Computed values

When InAl2P3 (Imm2) (cell parameters taken from InAl2As3) is calculated with DFT-PBEsol, the shear modulus (VRH average) is 38.74 GPa, the isotropic Young's modulus in the Voigt–Reuss–Hill (VRH) scheme is 91.37 GPa, the Poisson's ratio (Voigt–Reuss–Hill average) is 0.179, the isotropic aggregate V_P is 5.792 km s⁻¹ and the shear sound speed (polycrystalline) is 3.621 km s⁻¹.
We ran DFT-r2SCAN on Sc4In3N7 (I4/mmm) (+0.5% (001) biaxial strain) and found that its conduction-band effective mass is 0.35 m_0.
When ScPt2Cd (P4/mmm) (pressure: 20 GPa) is calculated with TM, the N(E) within ~0.2 eV of E_F is 0.247 states/eV per atom and the average band velocity magnitude at E_F is 8.285 10⁵ m/s.
When Zr7Te (Fm-3m) is calculated with RPA@r²SCAN, the formation energy from the elements is -0.19 eV/atom.